Relaxed structures from a DFT study of Cu on Ge's site at the perfect screw dislocation in Ge (Fd-3m)

They can include metastable forms and reference structures, such as a clean host or a free molecule. Learned potentials proposed many of the starting structures, and made any amorphous part.

The defect in the dipole's cell (CuGe575), relaxed in r2SCAN:
576
Lattice="21.2816 -19.7002 2.0054 20.7081 19.7002 -2.014 0 0 16.0607" pbc="T T T"
Ge 30.175 10.249 -0.996
Ge 27.839 9.48 -0.766
Ge 13.866 6.906 -0.665
Ge 13.87 9.365 -0.731
Ge 25.524 6.195 -0.559
Ge 16.188 10.206 -0.586
Ge 23.175 10.286 -0.564
Ge 25.486 13.59 -0.602
Ge 18.555 6.139 -0.491
Ge 20.87 6.983 -0.478
Ge 20.857 9.443 -0.522
Ge 16.182 12.667 -0.546
Ge 23.165 12.748 -0.511
Ge 18.497 13.508 -0.469
Ge 18.589 3.68 -0.345
Ge 18.467 15.966 -0.324
Ge 20.775 16.824 -0.307
Ge 14.191 -0.474 0.046
Ge 16.449 0.379 -0.037
Ge 40.791 0.398 0.02
Ge 20.712 19.279 -0.045
Ge 5.835 0.471 0.087
Ge 30.073 0.528 0.314
Ge 25.726 -3.663 0.371
Ge 14.118 -2.939 0.372
Ge 5.713 2.921 0.373
Ge 36.064 3.614 0.414
Ge 28.029 -2.812 0.501
Ge 33.751 2.742 0.545
Ge 8.046 3.673 0.626
Ge 11.828 -6.296 0.749
Ge 11.838 -3.876 0.668
Ge 8.046 6.153 0.726
Ge 30.446 -6.997 0.855
Ge 31.354 6.961 0.89
Ge 10.359 9.424 0.996
Ge 31.361 9.425 0.959
Ge 9.474 -6.989 1.089
Ge 10.36 6.956 1.083
Ge 32.776 -6.238 1.184
Ge 29.002 6.266 1.223
Ge 12.696 10.197 1.234
Ge 28.995 3.842 1.306
Ge 26.678 10.289 1.292
Ge 32.594 -3.814 1.445
Ge 7.061 -2.775 1.442
Ge 12.753 2.801 1.399
Ge 15.051 6.109 1.392
Ge 17.362 9.403 1.44
Ge 24.351 9.472 1.426
Ge 26.674 12.759 1.352
Ge 15.006 13.486 1.447
Ge 15.071 3.646 1.546
Ge 22.044 6.168 1.537
Ge 17.371 6.943 1.489
Ge 24.36 7.012 1.46
Ge 19.678 10.245 1.485
Ge 19.666 12.704 1.533
Ge 21.98 13.547 1.522
Ge 4.746 -3.641 1.568
Ge 26.711 2.916 1.589
Ge 34.969 -2.974 1.653
Ge 10.754 -0.567 1.673
Ge 19.765 2.857 1.698
Ge 22.071 3.707 1.677
Ge 21.943 16.005 1.67
Ge 34.924 -0.521 1.942
Ge 26.645 0.455 1.914
Ge 17.544 -0.453 2.032
Ge 24.387 -0.398 1.988
Ge 2.287 0.441 1.993
Ge 12.971 0.371 1.96
Ge 19.846 0.402 1.979
Ge 37.257 0.351 2.016
Ge 6.971 -0.34 2.117
Ge 20.031 -16.844 2.285
Ge 22.34 -15.986 2.301
Ge 22.25 -3.697 2.294
Ge 17.6 -2.912 2.274
Ge 24.56 -2.845 2.335
Ge 22.322 -13.525 2.434
Ge 19.96 -7.001 2.433
Ge 22.275 -6.156 2.439
Ge 15.291 -3.756 2.381
Ge 37.238 2.806 2.373
Ge 4.545 3.747 2.386
Ge 17.654 -12.77 2.481
Ge 24.638 -12.679 2.506
Ge 17.65 -10.307 2.529
Ge 24.643 -10.214 2.536
Ge 19.968 -9.462 2.481
Ge 15.304 -6.215 2.523
Ge 29.439 -3.53 2.504
Ge 15.334 -13.615 2.578
Ge 26.979 -6.893 2.593
Ge 10.625 -2.893 2.614
Ge 12.987 -9.501 2.74
Ge 26.963 -9.358 2.67
Ge 12.99 -7.049 2.743
Ge 32.547 3.627 2.682
Ge 29.307 -6.025 2.764
Ge 9.2 3.009 2.759
Ge 32.549 6.1 2.818
Ge 9.101 0.599 3.045
Ge 30.155 0.553 2.971
Ge 30.177 10.262 3.024
Ge 33.972 -7.05 3.224
Ge 8.299 -6.131 3.167
Ge 30.202 2.977 3.227
Ge 11.549 6.118 3.161
Ge 8.314 -3.655 3.285
Ge 11.552 3.646 3.309
Ge 27.85 7.013 3.293
Ge 13.864 9.402 3.29
Ge 27.847 9.476 3.277
Cu 31.602 -2.887 3.374
Ge 13.872 6.934 3.358
Ge 16.189 10.217 3.431
Ge 23.172 10.278 3.449
Ge 25.482 13.579 3.4
Ge 18.548 6.131 3.521
Ge 25.527 6.199 3.464
Ge 20.864 6.977 3.533
Ge 20.854 9.437 3.49
Ge 16.178 12.677 3.466
Ge 23.163 12.739 3.501
Ge 18.493 13.517 3.549
Ge 36.264 -3.752 3.609
Ge 3.539 -2.836 3.636
Ge 16.265 2.819 3.612
Ge 25.548 3.741 3.592
Ge 38.577 -2.912 3.7
Ge 23.243 2.892 3.706
Ge 18.578 3.67 3.665
Ge 18.46 15.978 3.694
Ge 20.767 16.827 3.714
Ge 27.993 -0.343 3.854
Ge 38.524 -0.453 3.955
Ge 3.376 -0.391 3.99
Ge 21.014 -0.421 4.016
Ge 16.31 0.371 3.985
Ge 23.299 0.436 3.986
Ge 40.828 0.401 4
Ge 20.688 19.282 3.998
Ge 13.99 -0.488 4.095
Ge 33.864 0.306 4.075
Ge 5.635 0.461 4.067
Ge 23.522 -16.804 4.279
Ge 18.847 -16.039 4.328
Ge 18.773 -3.731 4.297
Ge 21.081 -2.877 4.27
Ge 18.795 -6.191 4.435
Ge 25.813 -3.635 4.386
Ge 14.114 -2.938 4.385
Ge 28.169 -2.789 4.446
Ge 5.712 2.927 4.389
Ge 36.045 3.622 4.444
Ge 18.829 -13.575 4.467
Ge 25.814 -13.493 4.516
Ge 21.147 -12.724 4.452
Ge 21.145 -10.261 4.49
Ge 23.466 -9.414 4.528
Ge 16.48 -7.031 4.517
Ge 23.466 -6.951 4.469
Ge 31.676 -0.734 4.459
Ge 14.166 -12.792 4.633
Ge 16.482 -9.492 4.553
Ge 25.789 -6.1 4.56
Ge 11.78 -3.688 4.644
Ge 33.722 2.761 4.603
Ge 28.136 -12.668 4.686
Ge 14.167 -10.335 4.698
Ge 28.143 -10.204 4.693
Ge 7.992 3.867 4.678
Ge 30.48 -6.917 4.837
Ge 11.783 -6.169 4.75
Ge 8.004 6.29 4.753
Ge 30.47 -9.395 4.937
Ge 31.361 6.945 4.893
Ge 31.358 9.413 4.968
Ge 10.364 9.456 5
Ge 9.467 -6.97 5.114
Ge 10.357 6.988 5.083
Ge 32.82 -6.162 5.172
Ge 32.896 -3.693 5.201
Ge 29.047 6.141 5.251
Ge 12.687 10.251 5.253
Ge 26.66 10.313 5.304
Ge 7.071 -2.815 5.422
Ge 12.764 2.761 5.445
Ge 29.054 3.66 5.357
Ge 15.05 6.092 5.403
Ge 24.344 9.472 5.442
Ge 26.657 12.77 5.371
Ge 17.37 6.937 5.505
Ge 24.351 7.011 5.476
Ge 17.362 9.401 5.452
Ge 19.681 10.243 5.499
Ge 19.671 12.705 5.544
Ge 15.013 13.494 5.471
Ge 21.987 13.55 5.535
Ge 4.752 -3.66 5.568
Ge 26.72 2.915 5.603
Ge 15.08 3.623 5.565
Ge 22.036 6.172 5.551
Ge 35.167 -2.922 5.659
Ge 9.069 0.554 5.687
Ge 19.757 2.859 5.708
Ge 22.063 3.712 5.686
Ge 21.954 16.011 5.681
Ge 26.852 0.464 5.885
Ge 17.54 -0.457 5.994
Ge 35.191 -0.458 5.956
Ge 6.854 -0.386 5.981
Ge 24.531 -0.389 5.996
Ge 19.823 0.402 5.963
Ge 37.443 0.391 6.027
Ge 12.852 0.325 6.125
Ge 2.283 0.437 6.061
Ge 20.044 -16.844 6.292
Ge 22.351 -15.993 6.309
Ge 22.277 -3.687 6.303
Ge 17.592 -2.912 6.277
Ge 24.601 -2.838 6.341
Ge 22.33 -13.532 6.446
Ge 15.286 -3.761 6.397
Ge 37.281 2.831 6.375
Ge 4.54 3.742 6.399
Ge 17.652 -12.765 6.5
Ge 24.645 -12.686 6.52
Ge 17.652 -10.301 6.546
Ge 24.642 -10.226 6.55
Ge 19.972 -9.456 6.499
Ge 19.968 -6.995 6.451
Ge 15.303 -6.22 6.528
Ge 22.287 -6.148 6.454
Ge 15.331 -13.61 6.605
Ge 26.968 -6.937 6.608
Ge 29.319 -3.637 6.628
Ge 9.2 2.881 6.624
Ge 12.981 -9.499 6.724
Ge 26.967 -9.404 6.68
Ge 12.981 -7.038 6.707
Ge 32.505 3.629 6.732
Ge 29.292 -6.108 6.791
Ge 10.624 -3.02 6.777
Ge 32.525 6.106 6.842
Ge 31.724 -0.579 7.039
Ge 30.174 10.249 7.032
Ge 10.722 -0.61 7.06
Ge 8.278 -6.127 7.192
Ge 31.676 -3.003 7.204
Ge 11.527 6.12 7.162
Ge 33.962 -6.975 7.254
Ge 8.272 -3.657 7.334
Ge 11.511 3.643 7.287
Ge 27.839 7.025 7.256
Ge 13.865 9.382 7.282
Ge 27.839 9.478 7.261
Ge 30.197 2.872 7.401
Ge 13.863 6.917 7.355
Ge 16.186 10.209 7.443
Ge 25.485 13.59 7.428
Ge 18.555 6.139 7.538
Ge 25.526 6.192 7.47
Ge 20.857 9.444 7.509
Ge 23.175 10.287 7.466
Ge 16.183 12.669 7.481
Ge 23.164 12.749 7.521
Ge 3.561 -2.84 7.642
Ge 16.284 2.824 7.636
Ge 25.543 3.733 7.608
Ge 20.87 6.983 7.552
Ge 18.498 13.511 7.562
Ge 36.307 -3.754 7.651
Ge 38.598 -2.904 7.745
Ge 23.235 2.89 7.71
Ge 18.589 3.68 7.684
Ge 18.483 15.969 7.717
Ge 20.785 16.824 7.732
Ge 33.866 0.329 7.926
Ge 23.289 0.432 7.947
Ge 38.529 -0.451 8.023
Ge 3.515 -0.392 8.012
Ge 20.988 -0.422 8.001
Ge 27.861 -0.385 8.029
Ge 16.449 0.377 7.991
Ge 40.81 0.408 8.045
Ge 20.715 19.28 7.987
Ge 14.191 -0.474 8.074
Ge 5.834 0.472 8.117
Ge 23.514 -16.805 8.305
Ge 18.875 -16.015 8.336
Ge 18.769 -3.726 8.303
Ge 21.08 -2.877 8.272
Ge 18.787 -6.187 8.447
Ge 25.773 -3.659 8.418
Ge 14.116 -2.939 8.4
Ge 30.066 0.56 8.384
Ge 5.713 2.921 8.402
Ge 36.075 3.629 8.445
Ge 18.845 -13.559 8.478
Ge 25.812 -13.499 8.54
Ge 21.158 -12.717 8.461
Ge 21.15 -10.259 8.503
Ge 23.467 -9.416 8.541
Ge 16.471 -7.03 8.532
Ge 23.462 -6.957 8.487
Ge 28.096 -2.816 8.544
Ge 16.476 -9.491 8.569
Ge 25.783 -6.12 8.574
Ge 33.764 2.762 8.58
Ge 14.148 -12.78 8.653
Ge 14.149 -10.31 8.71
Ge 28.13 -10.205 8.742
Ge 11.836 -3.875 8.696
Ge 8.046 3.673 8.655
Ge 28.125 -12.66 8.753
Ge 11.827 -6.296 8.778
Ge 8.045 6.152 8.754
Ge 30.467 -6.959 8.875
Ge 31.352 6.968 8.919
Ge 30.465 -9.427 8.964
Ge 10.358 9.423 9.024
Ge 31.36 9.43 8.988
Ge 9.473 -6.988 9.117
Ge 10.359 6.955 9.11
Ge 32.783 -6.161 9.243
Ge 28.988 3.861 9.341
Ge 28.997 6.28 9.256
Ge 12.696 10.191 9.254
Ge 26.679 10.288 9.32
Ge 32.781 -3.686 9.36
Ge 12.751 2.801 9.425
Ge 15.049 6.109 9.412
Ge 26.674 12.758 9.382
Ge 7.058 -2.776 9.474
Ge 17.369 6.942 9.518
Ge 24.36 7.011 9.488
Ge 17.359 9.403 9.469
Ge 24.351 9.471 9.455
Ge 19.676 10.244 9.516
Ge 15.009 13.482 9.479
Ge 4.742 -3.642 9.6
Ge 35.108 -2.936 9.647
Ge 26.71 2.919 9.621
Ge 15.07 3.645 9.57
Ge 22.044 6.167 9.566
Ge 19.664 12.704 9.564
Ge 21.978 13.547 9.555
Ge 10.752 -0.567 9.703
Ge 19.764 2.857 9.726
Ge 22.071 3.706 9.704
Ge 21.94 16.004 9.712
Ge 34.992 -0.486 9.95
Ge 26.634 0.454 9.941
Ge 24.377 -0.397 10.019
Ge 2.288 0.439 10.025
Ge 12.97 0.371 9.988
Ge 19.845 0.401 10.005
Ge 37.307 0.374 10.04
Ge 17.544 -0.453 10.059
Ge 6.968 -0.342 10.148
Ge 20.04 -16.837 10.312
Ge 22.345 -15.983 10.33
Ge 22.246 -3.698 10.318
Ge 17.6 -2.912 10.298
Ge 15.292 -3.755 10.407
Ge 24.552 -2.844 10.355
Ge 37.257 2.824 10.4
Ge 4.543 3.74 10.417
Ge 22.323 -13.524 10.463
Ge 17.659 -12.763 10.511
Ge 24.638 -12.683 10.536
Ge 19.97 -9.46 10.51
Ge 19.961 -7 10.462
Ge 22.275 -6.156 10.468
Ge 15.34 -13.604 10.609
Ge 17.652 -10.302 10.559
Ge 24.638 -10.222 10.567
Ge 26.96 -6.918 10.633
Ge 15.304 -6.214 10.551
Ge 10.625 -2.893 10.644
Ge 26.954 -9.377 10.704
Ge 29.314 -3.647 10.693
Ge 32.549 3.64 10.711
Ge 12.987 -9.499 10.769
Ge 12.991 -7.047 10.772
Ge 29.298 -6.121 10.823
Ge 9.198 3.006 10.789
Ge 32.546 6.109 10.848
Ge 30.087 0.601 11.005
Ge 9.099 0.596 11.076
Ge 30.177 10.264 11.054
Ge 33.98 -7.057 11.247
Ge 8.3 -6.131 11.197
Ge 11.547 6.112 11.189
Ge 8.314 -3.656 11.315
Ge 30.195 3.011 11.268
Ge 11.55 3.641 11.337
Ge 27.846 7.02 11.327
Ge 13.865 9.384 11.312
Ge 27.845 9.48 11.309
Ge 31.619 -2.893 11.391
Ge 13.873 6.922 11.382
Ge 25.483 13.577 11.43
Ge 18.546 6.13 11.55
Ge 25.524 6.202 11.494
Ge 20.854 9.435 11.519
Ge 16.185 10.212 11.462
Ge 23.172 10.277 11.478
Ge 16.175 12.673 11.501
Ge 23.163 12.738 11.531
Ge 36.275 -3.761 11.649
Ge 16.263 2.82 11.639
Ge 25.542 3.743 11.622
Ge 20.863 6.975 11.562
Ge 18.488 13.515 11.582
Ge 38.581 -2.913 11.744
Ge 3.537 -2.838 11.674
Ge 23.238 2.894 11.736
Ge 18.577 3.669 11.694
Ge 18.439 15.974 11.744
Ge 20.753 16.824 11.757
Ge 27.957 -0.341 11.902
Ge 38.534 -0.455 11.991
Ge 3.373 -0.394 12.024
Ge 21.006 -0.421 12.044
Ge 16.31 0.371 12.013
Ge 23.288 0.439 12.015
Ge 40.833 0.4 12.034
Ge 20.682 19.278 12.036
Ge 13.99 -0.488 12.123
Ge 33.957 0.364 12.078
Ge 5.632 0.457 12.101
Ge 23.52 -16.808 12.31
Ge 18.766 -3.731 12.323
Ge 21.07 -2.877 12.292
Ge 18.862 -16.028 12.357
Ge 25.742 -3.642 12.43
Ge 14.116 -2.938 12.414
Ge 31.741 -0.58 12.366
Ge 5.708 2.92 12.421
Ge 18.835 -13.567 12.497
Ge 25.808 -13.503 12.547
Ge 21.151 -12.721 12.482
Ge 21.144 -10.26 12.521
Ge 16.479 -7.03 12.546
Ge 23.456 -6.955 12.501
Ge 18.793 -6.19 12.464
Ge 28.057 -2.781 12.54
Ge 36.065 3.641 12.472
Ge 16.482 -9.49 12.584
Ge 23.462 -9.418 12.559
Ge 25.774 -6.109 12.595
Ge 33.747 2.795 12.624
Ge 14.167 -12.788 12.664
Ge 28.128 -12.687 12.718
Ge 14.166 -10.332 12.728
Ge 28.128 -10.23 12.728
Ge 11.782 -3.688 12.673
Ge 7.988 3.857 12.711
Ge 11.784 -6.169 12.78
Ge 7.998 6.276 12.786
Ge 30.46 -6.987 12.903
Ge 31.358 6.949 12.925
Ge 30.456 -9.447 12.98
Ge 10.36 9.423 13.042
Ge 31.358 9.416 12.999
Ge 9.468 -6.969 13.144
Ge 10.353 6.964 13.119
Ge 32.817 -6.306 13.237
Ge 32.813 -3.888 13.344
Ge 29.042 6.151 13.286
Ge 12.693 10.187 13.293
Ge 26.66 10.314 13.336
Ge 29.047 3.673 13.397
Ge 15.05 6.09 13.435
Ge 26.658 12.771 13.402
Ge 7.074 -2.818 13.454
Ge 12.763 2.76 13.476
Ge 17.37 6.934 13.535
Ge 24.349 7.012 13.506
Ge 17.362 9.398 13.483
Ge 24.344 9.472 13.472
Ge 19.681 10.241 13.528
Ge 15.001 13.478 13.506
Ge 4.755 -3.662 13.601
Ge 26.712 2.924 13.636
Ge 15.08 3.622 13.595
Ge 22.035 6.172 13.581
Ge 19.671 12.703 13.575
Ge 21.987 13.549 13.565
Ge 35.09 -2.949 13.657
Ge 9.07 0.551 13.719
Ge 19.755 2.859 13.739
Ge 22.061 3.713 13.718
Ge 21.956 16.01 13.713
Ge 26.826 0.478 13.927
Ge 17.537 -0.456 14.026
Ge 35.171 -0.485 13.992
Ge 6.854 -0.389 14.012
Ge 24.51 -0.386 14.028
Ge 19.82 0.402 13.995
Ge 2.277 0.433 14.096
Ge 37.43 0.369 14.059
Ge 12.853 0.324 14.155
Ge 20.044 -16.845 14.324
Ge 22.35 -15.996 14.341
Ge 22.241 -3.689 14.334
Ge 17.592 -2.911 14.308
Ge 15.287 -3.76 14.428
Ge 24.546 -2.835 14.376
Ge 37.272 2.815 14.407
Ge 4.535 3.736 14.431
Ge 22.327 -13.536 14.477
Ge 17.659 -12.758 14.53
Ge 19.971 -9.455 14.529
Ge 19.963 -6.995 14.482
Ge 22.278 -6.149 14.485
Ge 15.34 -13.598 14.636
Ge 24.641 -12.693 14.551
Ge 17.653 -10.297 14.577
Ge 24.633 -10.235 14.581
Ge 26.95 -6.953 14.64
Ge 15.303 -6.219 14.559
Ge 26.957 -9.419 14.712
Ge 12.981 -7.037 14.737
Ge 29.258 -3.657 14.667
Ge 9.2 2.876 14.658
Ge 12.981 -9.498 14.755
Ge 29.271 -6.133 14.836
Ge 10.628 -3.022 14.808
Ge 32.508 3.629 14.758
Ge 32.525 6.105 14.871
Ge 31.715 -0.662 15.012
Ge 10.724 -0.612 15.09
Ge 8.279 -6.128 15.223
Ge 11.528 6.111 15.199
Ge 33.978 -7.066 15.294
Ge 31.609 -3.081 15.294
Ge 11.512 3.637 15.322
Ge 27.838 7.028 15.293
Ge 8.276 -3.658 15.365
Ge 30.201 2.855 15.421
Ge 25.539 3.738 15.642
Ge 36.204 -3.768 15.689
Ge 3.562 -2.841 15.672
Ge 16.283 2.826 15.669
Ge 23.231 2.892 15.742
Ge 38.529 -2.917 15.786
Ge 33.833 0.298 15.949
Ge 3.516 -0.392 16.043
Ge 20.984 -0.421 16.035
Ge 27.847 -0.384 16.048
Ge 23.284 0.435 15.985
Ge 38.502 -0.463 16.065
Ge 23.509 -16.809 16.338
Ge 18.763 -3.726 16.339
Ge 21.07 -2.876 16.312
Ge 18.868 -16.025 16.367
Ge 18.84 -13.567 16.509
Ge 21.154 -12.722 16.493
Ge 21.146 -10.264 16.535
Ge 23.453 -6.962 16.517
Ge 18.785 -6.187 16.48
Ge 25.805 -13.507 16.572
Ge 16.475 -9.492 16.601
Ge 23.462 -9.42 16.573
Ge 16.469 -7.031 16.564
Ge 25.771 -6.122 16.603
Ge 14.149 -12.78 16.684
Ge 14.148 -10.311 16.742
Ge 28.117 -12.673 16.785
Ge 28.119 -10.223 16.773
Ge 30.451 -9.454 16.997
